First-principles data

CdSe [P6₃mc], interstitial helium atom at an I₂-type stacking fault on (0001), q = 0, with respect to the lowest-energy site in the bulk by r2SCAN (VASP) (remark: not checked against measurements) -> relative energy of the site coordinated by 4 Cd, 1.3 Å from the fault centre towards the cation-terminated face 0.105 eV, relative energy of the site coordinated by 4 Se, 1.3 Å from the fault centre towards the anion-terminated face 0.238 eV, relative energy of the site coordinated by 4 Cd, 2.2 Å from the fault centre towards the anion-terminated face 0.106 eV, relative energy of the site coordinated by 4 Se, 2.2 Å from the fault centre towards the cation-terminated face 0.237 eV
AlN [F4̄3m], As substituting for Al at an intrinsic stacking fault (ISF) on (111), charge state 0, relative to its bulk site by HSE06 on r2SCAN geometries (VASP) (remark: not checked against measurements; a lower structure may be missing) -> E_seg (hexagonal stacking, 0.3 Å from the fault midplane toward the cation face) 0.111 eV, site energy E_site in hexagonal (ABA) stacking at a distance of 2.2 Å from the central plane of the fault in the anion-face direction 0.032 eV, E_site (cubic stacking, 4.7 Å from the fault midplane toward the anion face) -0.196 eV